Calculated properties

## zinc-blende AsGa, gallium-site tantalum (Ta_{Ga}), total magnetic moment 0 μB for q = +2 and 1 μB for q = +1
DD-r2SCAN results
ε(+2/+1) − Ev: 0.16 eV
Ec − ε(+2/+1): 1.19 eV

## α-Al₂O₃, hafnium–zirconium complex (Hf_{Al}–Zr_{Al}), charge +1, spin 1/2, about C3 symmetry, nucleus: O with 2 Al at 1.86 to 1.87 Å, 1 Hf at 2.13 Å and 1 Zr at 2.18 Å, 2.18 Å from the atom with the most spin, mean of 3 alike
r2SCAN on HSE06 geometries results
remark: in a test radical the isotropic part was over 25% off the all-electron value
isotropic part of the ¹⁷O hyperfine tensor: -12.9 MHz
anisotropic ¹⁷O hyperfine coupling constant b (A∥ = a + 2b): -5.54 MHz

## w-AlN, beryllium–oxygen complex (Be_{Al}–O_{N}), charge state 0, Cs symmetry
DFT-r2SCAN results
mean Be–N distance (defect Be to 3 N neighbours): 1.723 angstrom
mean O–Al distance (defect O to 3 Al neighbours): 1.852 angstrom
total magnetic moment (spin contribution): 0 Bohr magnetons

## amorphous GeS2, reaction Ge-S + H2S → Ge-SH + H-S of one molecule with one Ge-S bond, at one 2.21 Å bond picked as typical, with the attacked Ge bonded to 4 S, and the leaving S to 2 Ge at an angle of 98° to the bond, at the transition state
r2SCAN+rVV10 results
remark: a learned potential made the glass
partial-Hessian imaginary frequency (remaining host atoms fixed): 692 cm^-1
distance between the attacked Ge and the leaving S: 2.49 angstrom
distance between the attacked Ge and the S of the molecule: 2.44 angstrom
internuclear distance r from the transferred H to the S of the attacking molecule: 1.69 angstrom
internuclear distance r from the migrating H to the leaving-group S: 1.57 angstrom

## HCOOH* → HCO* + OH* step on chd-precovered Ru(0001) (1.9 chd nm⁻²), 1.59 nm² cell, chd: 1,3-cyclohexadiene
RPBE//rev-vdW-DF2 results
remark: not checked against measurements; an adsorbed state may be short-lived
ΔE of reaction with adsorbates at infinite separation: -0.32 eV

## C dangling bond with three Si neighbors and an added F atom near the 4H-SiC(0001)/Al₂O₃ interface, 1.0 Å from the Al₂O₃/4H-SiC(0001̄) C-face interface (interface 2), on the 4H-SiC side
HISS results
remark: one site in one model; the site was built around H, so may be tight; a lower structure may be missing; involves a charge that breaks a bond of the interface's own; not checked against measurements
energy gain on capture of a neutral F atom from vacuum (Fermi level at the centre of the 4H-SiC gap, positive if exothermic): 5.09 eV

## CuCl₂ surface with (001) orientation, reaction Cu(acnac)2* → Cu vacancy + Cu(acnac)2(g) (acnac = 4-iminopent-2-en-2-olate) at a top Cu atom (originally bonded to 4 Cl), 1.67 nm^2 surface supercell
RPBE//r2SCAN+rVV10 results
remark: not checked against measurements; a lower magnetic state may exist; a state is an ion pair, not a neutral adsorbed molecule; a state may be metastable; an electron also moves, which the equation doesn't show; its electronic state is in doubt
energy required for desorption of the etch product: 0.31 eV

## anatase TiO2 (I41/amd), Al on Ti's site, net spin 2 μB at charge +1 and 1 μB at charge 0
DFT-HSE06 results
remark: the same atoms are lower as another defect; such values missed their lab check
effective harmonic phonon energy of the q = +1 potential energy curve in the +1/0 configuration coordinate diagram: 37 meV
relaxation energy in charge state 0, from the equilibrium geometry of charge state +1: 1.37 eV
electron–phonon coupling strength (Huang–Rhys factor) in charge state 0, from the geometry of charge state +1: 29
effective harmonic phonon energy of the q = 0 potential energy curve in the +1/0 configuration coordinate diagram: 43 meV
free-to-bound emission linewidth at 0 K (electron capture in charge state +1): 0.59 eV

## wurtzite OZn (P6₃mc, no. 186), oxygen-site phosphorus (P_{O}), total magnetic moment 0 μB for q = +5 and 1 μB for q = +4, metastable configuration at q = +5
HISS results
remark: it has rearranged away from the named sites; the same atoms are lower as another defect; one charge is never the lowest (negative U); an unsure charge correction; such values missed their lab check
relaxation energy in charge state +5, from the equilibrium geometry of charge state +4: 1.39 eV
electron–phonon coupling strength (Huang–Rhys factor) in charge state +5, from the geometry of charge state +4: 76
effective harmonic phonon energy of the q = +5 potential energy curve in the +5/+4 configuration coordinate diagram: 16 meV
effective harmonic phonon energy of the q = +4 potential energy curve in the +5/+4 configuration coordinate diagram: 18 meV
luminescence band width at 0 K for capture of a hole by the defect with charge +4: 0.44 eV

## non-crystalline In–Ga–Zn oxide with [In]:[Ga]:[Zn] = 1:3:2, Ga atom (bonded to 4 O; 2.53 Å from the defect) at interstitial H (charge +1; as a hydroxyl; nearest metals Ga at 2.4 Å, Ga at 2.5 Å, Ga at 2.5 Å, Zn at 2.6 Å and In at 3.1 Å)
LAK on r2SCAN geometries results
remark: such values missed their lab check; a learned potential made the glass; the sign means little, as η is near 1
⁷¹Ga C_Q: -20.5 MHz

## C (Fd-3m), Ag on C's site, charge -2, spin 1/2, about Cs symmetry, nucleus: C with 4 C at 1.49 to 1.56 Å, 1.49 Å from the atom with the most spin, mean of 3 alike
DFT-HSE06 results
A_iso(¹³C): -18.7 MHz
axial component b of the carbon-13 hyperfine tensor (A∥ = a + 2b): -0.53 MHz
integrated spin magnetization in the atom's Voronoi volume: -0.004 electrons
s contribution to the site's PAW-sphere spin magnetisation: -0.003 electrons
p-orbital spin population in the atom's PAW sphere: -0.012 electrons

## bare W(110), surface W atom (bonded to 10 W, and to Mg of the adsorbate; 0.1 Å below the adsorbate-free surface's top heavy atom; one of 2 alike) beside intact adsorbed MgCp2, coverage 0.88 per nm²
r2SCAN+rVV10 results
remark: partly dissociated, with a bond stretched by over 18%
minimum W–W bond length: 2.62 angstrom
length of the longest tungsten–tungsten bond: 3.26 angstrom
length of the W-Mg bond to the adsorbed species: 2.80 angstrom

## reaction Mo(N(CH3)2)4* → Mo(CH3NCH2)(N(CH3)2)3* + H* on Mo(321) precovered with 3.0 N(CH3)2 per nm², cell cross-section 1.67 nm^2
RPBE//rev-vdW-DF2 results
transition-state energy referenced to the vapor-phase reactant: 3.47 eV
transition-state destabilisation relative to the clean surface, both energies referenced to the gas (positive = less stable): 3.85 eV

## an O vacancy in amorphous In-W-Zn oxide (In:W:Zn = 3:1:2), mean over sites, Fermi level at the conduction band minimum, against ½O2
DFT-r2SCAN results
remark: a learned potential made the glass; not checked against measurements; single trapped electrons weren't searched, and may be lower in hybrids
formation energy of the defect in the +2 charge state: 3.58 eV

## individual V atom on the (100) surface of Ir
r2SCAN+rVV10 results
remark: this method missed its lab check on metal adatoms
Eb of the adatom relative to the free atom (negative = bound): -6.104 eV

## hexagonal GaN, iron–oxygen complex (Fe_{Ga}–O_{N}), charge 0, spin 2, about Cs symmetry, nucleus: Ga with 4 N at 1.90 to 1.96 Å, 3.28 Å from the atom with the most spin
DFT-HSE06 results
⁶⁹Ga nuclear quadrupole coupling eQV_zz/h: -15.0 MHz
quadrupole asymmetry parameter: 0.23
integrated spin magnetization in the atom's Voronoi volume: 0.002 electrons
s contribution to the site's PAW-sphere spin magnetisation: -0.001 electrons
d contribution to the site's PAW-sphere spin magnetisation: 0.001 electrons

## NTi₂ (P4₂/mnm, no. 136), one He atom captured by the Ti monovacancy, He adjacent to 3 N, incl. Ti vacancy formation, μ_He from He(g), μ_Ti from pure Ti
r2SCAN+rVV10 on rescaled r2SCAN geometries results
remark: not checked against measurements
E_sol (no ZPE): 5.17 eV
zero-point-corrected dissolution energy (zero-point term from r²SCAN): 5.26 eV

## β-Si₃N₄(0001) bearing 6.0 NH₂/nm² and 6.0 NH/nm², then modified with 1.3 added HF/nm², recoil ejection of HF from the surface, kick to the intact HF along the outward normal, no covalent anchoring, F sitting 0.94 Å lower than the highest atom, cell area 1.50 nm², 0 K
DFT-r2SCAN results
F-H bond length within the group before the kick: 1.07 angstrom
H-N distance at its nearest contact with the surface (before the kick): 1.40 Å
total QTAIM charge of the group prior to recoil: -0.14 e
initial Bader charge of the F recoil atom: -0.81 e

## HfZrO4 (P-1), Pd on Zr's site, an ordered alloy, with the pure elements as reservoirs
rev-vdW-DF2 with HSE06 band edges results
remark: not checked against measurements
defect formation enthalpy with the Fermi energy at midgap: 10.18 eV
preferred defect charge q with the electron chemical potential at mid-gap: -2 e

## Co (P6₃/mmc, no. 194), fully relaxed (101̄0)[0001] shear deformation
DFT-PBEsol results
remark: this method missed its lab check
theoretical shear strength at the first true-stress peak: 8.46 GPa
ideal-strength-to-shear-modulus ratio: 0.075

## Ga monomer on monolayer MoS₂
transition-state theory on PBEsol with r2SCAN+rVV10's prefactor results
remark: the same calculation in r2SCAN+rVV10 missed its lab check on barriers; only a scale, as the barrier is under 3 kT
k_hop per path along the easiest direction (T = 400 °C): 3.7e+11 s⁻¹

## RuSi (Pm3̄m, no. 221), potassium diffusion via vacancies, Ru sublattice, paired with V_Ru, rich limits at the elemental references or the onset of spontaneous vacancy formation, other compounds not considered
DFT-r2SCAN results
remark: this method missed its lab check; may not be converged with the cell's size; an upper bound; diffusion in real samples may be far faster
Ea for diffusion, equilibrium cv, Ru-rich: 3.55 eV
Ea for diffusion, equilibrium cv, Si-rich: 3.28 eV

## wurtzite ZnO with Li on 4.17% of the cation sites and compensating vacancies on 2.08% of the O sites, zero pressure, one Zn₄₆Li₂O₄₇ SQS
DFT-PBEsol results
remark: not checked against measurements
k_t²: 7.3 %

## baddeleyite-type HfO₂, interstitial rhodium atom (Rhᵢ), charge +2, spin 1/2, about Ci symmetry, nucleus: O with 1 Rh at 2.00 Å and 3 Hf at 2.13 to 2.21 Å, 2.0 Å from the atom with the most spin, mean of 2 alike
DFT-HSE06 results
isotropic part of the ¹⁷O hyperfine tensor: -3.28 MHz
anisotropic ¹⁷O hyperfine coupling constant b (A∥ = a + 2b): -3.19 MHz
¹⁷O quadrupole coupling constant: -4.58 MHz
quadrupole asymmetry parameter: 0.38
integrated spin magnetization in the atom's Voronoi volume: 0.010 electrons
p-orbital spin population in the atom's PAW sphere: 0.005 electrons